Fe2Co3Si (space group P-3m1), neutral Co vacancy, Co-rich | r2SCAN | E$_{form}$ 1.39 eV